r2SCAN+rVV10 with HSE06 band edges run on La3CuSiSe7 (P63), chromium atom occupying a copper lattice site (Cr_Cu), in the growth that favours it most finished: formation energy with Fermi level at valence band top (charge +2) = -1.42 eV, formation energy with Fermi level at valence band top (charge +1) = -0.45 eV, formation energy with Fermi level at valence band top (charge 0) = 0.91 eV
r2SCAN+rVV10 with HSE06 band edges run on RbDyS2 (R-3m), phosphorus atom occupying a sulfur lattice site (P_S), in the growth that favours it most finished: formation energy with Fermi level at valence band top (charge +3) = -0.11 eV, formation energy with Fermi level at valence band top (charge +2) = 0.30 eV, formation energy with Fermi level at valence band top (charge +1) = 0.92 eV, formation energy with Fermi level at valence band top (charge 0) = 1.66 eV, formation energy with Fermi level at valence band top (charge -1) = 2.96 eV
r2SCAN with HSE06 band edges run on monoclinic zirconium oxide (P21/c), germanium atom occupying a zirconium lattice site (Ge_Zr), in the growth that favours it most (remark: further charges may be stable) finished: formation energy with Fermi level at valence band top (charge +2) = -0.20 eV, formation energy with Fermi level at valence band top (charge 0) = 1.45 eV, formation energy with Fermi level at valence band top (charge -1) = 5.42 eV, formation energy with Fermi level at valence band top (charge -2) = 8.92 eV
r2SCAN with HSE06 band edges run on Al2AsP (P-4m2), P vacancy, in the growth that favours it most (remark: further charges may be stable) finished: formation energy with Fermi level at valence band top (charge +3) = 1.02 eV, formation energy with Fermi level at valence band top (charge +2) = 1.41 eV, formation energy with Fermi level at valence band top (charge +1) = 1.73 eV, formation energy with Fermi level at valence band top (charge 0) = 3.24 eV, formation energy with Fermi level at valence band top (charge -1) = 4.85 eV
r2SCAN+rVV10 with HSE06 band edges run on Hg2CdSe3 (Cc), mercury vacancy (V_Hg), site 4a at 0.0 0.08 0.0, in the growth that favours it most (remark: further charges may be stable) finished: formation energy with Fermi level at valence band top (charge +2) = 1.25 eV, formation energy with Fermi level at valence band top (charge 0) = 1.53 eV, formation energy with Fermi level at valence band top (charge -2) = 2.06 eV
r2SCAN with HSE06 band edges run on Bi2TeO6 (Cmce), Bi vacancy, in equilibrium with the phases into which the crystal would decompose (remark: further charges may be stable; By its imaginary polar vibration the perfect crystal would distort at 0 K, and these numbers are for the undistorted form) finished: formation energy with Fermi level at valence band top (charge +2) = 1.95 eV, formation energy with Fermi level at valence band top (charge +1) = 2.92 eV, formation energy with Fermi level at valence band top (charge 0) = 4.65 eV, formation energy with Fermi level at valence band top (charge -1) = 6.05 eV, formation energy with Fermi level at valence band top (charge -3) = 7.87 eV
r2SCAN+rVV10 with HSE06 band edges run on Sm3Au3Bi4 (I-43d), gold self-interstitial (Au_i), in the growth that favours it most finished: formation energy with Fermi level at valence band top (charge +1) = 0.23 eV, formation energy with Fermi level at valence band top (charge 0) = 0.99 eV
r2SCAN with HSE06 band edges run on Mg3Nb2O8 (Cmce), Li on Mg's site, site 8e at 0.25 0.13 0.25, in the growth that favours it most (remark: further charges may be stable) finished: formation energy with Fermi level at valence band top (charge +1) = 2.27 eV, formation energy with Fermi level at valence band top (charge 0) = 2.12 eV, formation energy with Fermi level at valence band top (charge -1) = 3.30 eV
r2SCAN+rVV10 with HSE06 band edges run on GeNb2Te4 (P21/c), selenium atom occupying a tellurium lattice site (Se_Te), site 4e at 0.37 0.74 0.12, in the growth that favours it most finished: formation energy with Fermi level at valence band top (charge 0) = 0.09 eV
r2SCAN+rVV10 with HSE06 band edges run on K2SeBr6 (P4/mnc), interstitial H, in the growth that favours it most finished: formation energy with Fermi level at valence band top (charge +1) = -0.28 eV, formation energy with Fermi level at valence band top (charge 0) = 1.07 eV, formation energy with Fermi level at valence band top (charge -1) = 2.91 eV
r2SCAN with HSE06 band edges run on defect chalcopyrite HgAl2Se4, aluminum self-interstitial (Al_i), in the growth that favours it most (remark: further charges may be stable) finished: formation energy with Fermi level at valence band top (charge +3) = -2.92 eV, formation energy with Fermi level at valence band top (charge +1) = 1.31 eV
r2SCAN with HSE06 band edges run on BaMg(CO3)2 (barium magnesium carbonate) (R-3), hydrogen at an interstitial site (H_i), in the growth that favours it most finished: formation energy with Fermi level at valence band top (charge +1) = -1.22 eV, formation energy with Fermi level at valence band top (charge -1) = 4.94 eV
r2SCAN with HSE06 band edges run on 9R perovskite barium metasilicate, nitrogen atom occupying an oxygen lattice site (N_O), site 9e at 0.5 0 0, in the growth that favours it most finished: formation energy with Fermi level at valence band top (charge +1) = 1.02 eV, formation energy with Fermi level at valence band top (charge 0) = 2.12 eV, formation energy with Fermi level at valence band top (charge -1) = 3.92 eV
r2SCAN+rVV10 with HSE06 band edges run on wurtzite aluminium antimonide (P63mc), aluminum self-interstitial (Al_i), in the growth that favours it most finished: formation energy with Fermi level at valence band top (charge +3) = 2.19 eV, formation energy with Fermi level at valence band top (charge +2) = 1.55 eV, formation energy with Fermi level at valence band top (charge +1) = 1.31 eV, formation energy with Fermi level at valence band top (charge 0) = 2.79 eV
r2SCAN with HSE06 band edges run on Ca3Ti2O7 (Cmc21), oxygen vacancy (V_O), site 4a at 0 0.32 0.55, in the growth that favours it most (remark: further charges may be stable) finished: formation energy with Fermi level at valence band top (charge +2) = -7.07 eV, formation energy with Fermi level at valence band top (charge +1) = -3.02 eV, formation energy with Fermi level at valence band top (charge 0) = 1.04 eV
r2SCAN with HSE06 band edges run on KZr(HPO4)(PO4) (P2/c), potassium vacancy (V_K), site 2e at 0 0.02 0.25, in the growth that favours it most (remark: further charges may be stable) finished: formation energy with Fermi level at valence band top (charge 0) = 1.42 eV, formation energy with Fermi level at valence band top (charge -1) = 3.17 eV